Computed values

| Compound | Space group | System | Functional | Remark | Substitutional energy [eV] |
|---|---|---|---|---|---|
| Ga3Al5N7P | P3m1 | Sc substituting for Al (site 1 of 5), 1 in 15 | PBEsol | - | -0.43 |
| CdI2-type silicon disulfide | P-3m1 | nickel replacing silicon (Ni_Si), 1 out of 9 | rev-vdW-DF2 | - | 0.60 |
| cadmium diarsenide | I4122 | chlorine replacing arsenic (Cl_As), 1 out of 16 | HSE06 | doubtful: it includes the strain energy of another functional's geometry | 1.04 |
| chalcopyrite AgInSe2 | I-42d | Hg substituting for In, 1 in 10 | optB86b-vdW | doubtful: it includes the strain energy of another functional's geometry | 1.45 |
| Ga2PdLaSi | C2 | indium replacing silicon (In_Si), 1 out of 5 | PET-OMat-S (machine-learned potential) | - | 0.47 |
| Cu3Au-type Cu3Pt | - | chromium replacing platinum (Cr_Pt), 1 out of 8 | SCAN+rVV10 | doubtful: it includes the strain energy of another functional's geometry | 1.29 |
| L21 AlCo2Ti | - | vanadium replacing cobalt, 1 out of 16 | MACE-MPA-0 (machine-learned potential) | - | 1.51 |
| Y3GaN | R-3m | Al substituting for Ga, 1 in 7 | HSE06 | - | 0.30 |
| SnPbSr2O6 | P21/c | antimony replacing lead (Sb_Pb), 1 out of 4 | r²SCAN+SOC | - | -2.14 |
| Ca2Ag4ZnGa3 | C222 | Ge substituting for Ga (4-fold site), 1 in 9 | BEEF-vdW | doubtful: it includes the strain energy of another functional's geometry | 0.29 |
| GeAs2Te4 | R-3m | sulfur replacing germanium (S_Ge), 1 out of 4 | optB88-vdW | - | 0.73 |
| CuAu-type PtNi | - | iridium replacing platinum (Ir_Pt), 1 out of 16 | MACE-MPA-0 (machine-learned potential) | - | 0.33 |
| Cr3Zr2Si | P63/mmc | manganese replacing chromium (Mn_Cr), 1 out of 18 | LDA | doubtful: it includes the strain energy of another functional's geometry | -0.41 |
| BaTi2HfO6 | Pmn21 | Y substituting for Ba, 1 in 4 | HSE06 | doubtful: it includes the strain energy of another functional's geometry | -0.17 |
| AlBiF6 | R-3 | germanium replacing bismuth (Ge_Bi), 1 out of 4 | PBEsol | - | 2.02 |
| CaSO4 | P6422 | Y substituting for Ca, 1 in 6 | LDA | doubtful: it includes the strain energy of another functional's geometry | 2.22 |